DFT results

Pd substituting for Ta (PdTa) in L21 TaCo2Al (on 1 of 8 sublattice sites) was studied in SOGGA11 (remark: doubtful: it includes the strain energy of another functional's geometry), where its substitution energy equals 0.77 eV.
P substituting for N (PN) (site 2 of 6) in Al4 Ga1 N6 Sc1 (space group P3m1) (on 1 of 24 sublattice sites) was studied in HSE06 hybrid DFT (remark: doubtful: it includes the strain energy of another functional's geometry), where its substitution energy equals 4.08 eV.
Within PET-MAD-S 1.6 (machine-learned potential), Al substituting for Sn (AlSn) (site 1 of 3) in Ba2 Cu1 Sn4 Zn3 (space group C222) (on 1 of 12 sublattice sites) is found to have a substitution energy of 0.37 eV.
Within r2SCAN+rVV10, Ti substituting for Al (site 2 of 2) in CaAl2O4 (space group P21/m) (1 in 16) is found to have a substitution energy of 1.39 eV.
Within GGA-PBEsol, Tl substituting for Si (TlSi) in β-WSi2 (on 1 of 18 sublattice sites) is found to have a substitution energy of 3.48 eV.
Ge substituting for Bi (GeBi) in Bi2 O4 Sr1 (space group R-3m) (on 1 of 8 sublattice sites) was studied in HSE06+D3(BJ) (remark: doubtful: it includes the strain energy of another functional's geometry), where its substitution energy equals -1.65 eV.
Cd substituting for Al (CdAl) (site 3 of 3) in Ag4 Al5 Ca2 (space group Fmmm) (on 1 of 15 sublattice sites) was studied in GGA-PBEsol, where its substitution energy equals 0.10 eV.
N substituting for B (NB) (site 1 of 3) in B4 Ta3 W3 (space group Cm) (on 1 of 12 sublattice sites) was studied in SevenNet-l3i5 (machine-learned potential), where its substitution energy equals 1.50 eV.
Within GGA-PBEsol, Hf substituting for Ti (HfTi) (16-fold site) in η-carbide-type Ti4Ni2O (on 1 of 16 sublattice sites) is found to have a substitution energy of 0.20 eV.
Within mBEEF, Ti substituting for Zn (Ti_Zn) (site 2 of 2) in O8 V2 Zn3 (space group Cmce) (on 1 of 6 sublattice sites) (remark: doubtful: it includes the strain energy of another functional's geometry) is found to have a substitution energy of -3.08 eV.
Mg substituting for Zn in Y4Au3Zn (space group P4/mmm) (1 in 4) was studied in HSE06 hybrid DFT, where its substitution energy equals 0.65 eV.
Te substituting for Cu in CaCuO2 (space group P4/mmm) (1 in 8) was studied in r2SCAN meta-GGA (remark: doubtful), where its substitution energy equals 1.13 eV.
Within HSE06 hybrid DFT, Zn substituting for Bi (ZnBi) (site 2 of 2) in triclinic BiTaO4 (on 1 of 4 sublattice sites) (remark: doubtful: it includes the strain energy of another functional's geometry) is found to have a substitution energy of 1.97 eV.
Within GGA-PBEsol, Si substituting for Al (site 2 of 2) in In3Al2Sb5 (space group R3m) (1 in 8) is found to have a substitution energy of 1.26 eV.
Within r2SCAN+SOC, Cl substituting for Te (ClTe) (site 6 of 6) in Be2 Hg1 Te6 Zn3 (space group Cm) (on 1 of 18 sublattice sites) (remark: doubtful: it includes the strain energy of another functional's geometry) is found to have a substitution energy of 0.85 eV.
In substituting for Ge (9-fold site) in NiCo2Ge2 (space group Pmma) (1 in 12) was studied in SCAN+rVV10 (remark: doubtful: it includes the strain energy of another functional's geometry), where its substitution energy equals 1.11 eV.